Ag3AuIn2 (Cmmm)
functional: r2SCAN
states at the Fermi level per eV per atom of its element (Ag 4d): 0.052
states at the Fermi level per eV per atom of its element (Au 5d): 0.075
states at the Fermi level per eV per atom of its element (In 5s): 0.13
states at the Fermi level per eV per atom of its element (In 5p): 0.43

Ba2InBi3 (Pnma)
functional: r2SCAN+rVV10
states at the Fermi level per eV per atom of its element (Ba 5d): 0.17
states at the Fermi level per eV per atom of its element (In 5s): 0.078
states at the Fermi level per eV per atom of its element (In 5p): 0.18
states at the Fermi level per eV per atom of its element (Bi 6s): 0.020
states at the Fermi level per eV per atom of its element (Bi 6p): 0.30

AuGaAl (F-43m)
functional: r2SCAN
states at the Fermi level per eV per atom of its element (Au 5d): 0.056
states at the Fermi level per eV per atom of its element (Ga 4s): 0.050
states at the Fermi level per eV per atom of its element (Ga 4p): 0.34
states at the Fermi level per eV per atom of its element (Al 3p): 0.27

MgPd2Pt4 (C2/m)
functional: r2SCAN
states at the Fermi level per eV per atom of its element (Pd 4d): 1.22
states at the Fermi level per eV per atom of its element (Pt 5d): 1.19

Nb4FeP (P4/mcc)
functional: r2SCAN
states at the Fermi level per eV per atom of its element (Nb 4d): 0.86
states at the Fermi level per eV per atom of its element (Fe 3d): 0.75
states at the Fermi level per eV per atom of its element (P 3p): 0.073

MgPd3B (Cm)
functional: r2SCAN
states at the Fermi level per eV per atom of its element (Pd 4d): 0.13
states at the Fermi level per eV per atom of its element (B 2p): 0.25

Sc6CSe3 (P2_1/c)
functional: r2SCAN
states at the Fermi level per eV per atom of its element (Sc 3d): 0.91
states at the Fermi level per eV per atom of its element (C 2p): 0.12
states at the Fermi level per eV per atom of its element (Se 4p): 0.067

In8Sb (I4/mmm)
functional: r2SCAN
states at the Fermi level per eV per atom of its element (In 5s): 0.12
states at the Fermi level per eV per atom of its element (In 5p): 0.32
states at the Fermi level per eV per atom of its element (Sb 5s): 0.085
states at the Fermi level per eV per atom of its element (Sb 5p): 0.46

Ba6Bi2NF (Fm-3m)
functional: r2SCAN+rVV10
states at the Fermi level per eV per atom of its element (Ba 5d): 0.87
states at the Fermi level per eV per atom of its element (Bi 6s): 0.015
states at the Fermi level per eV per atom of its element (Bi 6p): 0.087
states at the Fermi level per eV per atom of its element (N 2p): 0.012
states at the Fermi level per eV per atom of its element (F 2p): 0.013

Rb5As2I2 (Cmce)
functional: r2SCAN+rVV10
states at the Fermi level per eV per atom of its element (As 4s): 0.001
states at the Fermi level per eV per atom of its element (As 4p): 2.39
states at the Fermi level per eV per atom of its element (I 5p): 0.018

Li4FeO(PO4)2 (C2/m)
functional: r2SCAN+U
states at the Fermi level per eV per atom of its element (Fe 3d): 0.29
states at the Fermi level per eV per atom of its element (P 3p): 0.001
states at the Fermi level per eV per atom of its element (O 2p): 0.16

Ti3CuC (Cmcm)
functional: r2SCAN
states at the Fermi level per eV per atom of its element (Ti 3d): 0.77
states at the Fermi level per eV per atom of its element (Cu 3d): 0.13
states at the Fermi level per eV per atom of its element (C 2p): 0.050

Nb3AsSe3 (P63/m)
functional: r2SCAN
states at the Fermi level per eV per atom of its element (Nb 4d): 0.96
states at the Fermi level per eV per atom of its element (As 4s): 0.004
states at the Fermi level per eV per atom of its element (As 4p): 0.17
states at the Fermi level per eV per atom of its element (Se 4p): 0.18

Ca2MnPt2 (Immm)
functional: r2SCAN
states at the Fermi level per eV per atom of its element (Ca 3d): 0.32
states at the Fermi level per eV per atom of its element (Mn 3d): 0.36
states at the Fermi level per eV per atom of its element (Pt 5d): 0.14

BaPtIn4 (Pmma)
functional: r2SCAN
states at the Fermi level per eV per atom of its element (Ba 5d): 0.26
states at the Fermi level per eV per atom of its element (Pt 5d): 0.18
states at the Fermi level per eV per atom of its element (In 5s): 0.087
states at the Fermi level per eV per atom of its element (In 5p): 0.20

Cu2IrGa (P4/mmm)
functional: r2SCAN
states at the Fermi level per eV per atom of its element (Cu 3d): 0.068
states at the Fermi level per eV per atom of its element (Ir 5d): 0.43
states at the Fermi level per eV per atom of its element (Ga 4s): 0.070
states at the Fermi level per eV per atom of its element (Ga 4p): 0.18

Y2Ag3In (Fmmm)
functional: r2SCAN
states at the Fermi level per eV per atom of its element (Y 4d): 0.93
states at the Fermi level per eV per atom of its element (Ag 4d): 0.050
states at the Fermi level per eV per atom of its element (In 5s): 0.038
states at the Fermi level per eV per atom of its element (In 5p): 0.72

La5GeSi2 (I4/mcm)
functional: r2SCAN
states at the Fermi level per eV per atom of its element (La 5d): 0.80
states at the Fermi level per eV per atom of its element (La 4f): 0.073
states at the Fermi level per eV per atom of its element (Ge 4s): 0.021
states at the Fermi level per eV per atom of its element (Ge 4p): 0.18
states at the Fermi level per eV per atom of its element (Si 3p): 0.12

Ni4IrGa5 (P4/mmm)
functional: r2SCAN
states at the Fermi level per eV per atom of its element (Ni 3d): 0.50
states at the Fermi level per eV per atom of its element (Ir 5d): 0.33
states at the Fermi level per eV per atom of its element (Ga 4s): 0.045
states at the Fermi level per eV per atom of its element (Ga 4p): 0.21

Hf3In (I4/mmm)
functional: r2SCAN
states at the Fermi level per eV per atom of its element (Hf 5d): 0.70
states at the Fermi level per eV per atom of its element (In 5s): 0.038
states at the Fermi level per eV per atom of its element (In 5p): 0.51

Ca2Pd4ZnSb3 (P-4m2)
functional: r2SCAN
states at the Fermi level per eV per atom of its element (Ca 3d): 0.33
states at the Fermi level per eV per atom of its element (Pd 4d): 0.28
states at the Fermi level per eV per atom of its element (Zn 3d): 0.005
states at the Fermi level per eV per atom of its element (Sb 5s): 0.038
states at the Fermi level per eV per atom of its element (Sb 5p): 0.51

Ag3Au4Ga (I4/mmm)
functional: r2SCAN
states at the Fermi level per eV per atom of its element (Ag 4d): 0.037
states at the Fermi level per eV per atom of its element (Au 5d): 0.083
states at the Fermi level per eV per atom of its element (Ga 4s): 0.13
states at the Fermi level per eV per atom of its element (Ga 4p): 0.38

Zr2FeGa8 (P4/mmm)
functional: r2SCAN
states at the Fermi level per eV per atom of its element (Zr 4d): 0.59
states at the Fermi level per eV per atom of its element (Fe 3d): 1.26
states at the Fermi level per eV per atom of its element (Ga 4s): 0.079
states at the Fermi level per eV per atom of its element (Ga 4p): 0.22

Cu4AgZn2 (Immm)
functional: r2SCAN
states at the Fermi level per eV per atom of its element (Cu 3d): 0.096
states at the Fermi level per eV per atom of its element (Ag 4d): 0.038
states at the Fermi level per eV per atom of its element (Zn 3d): 0.006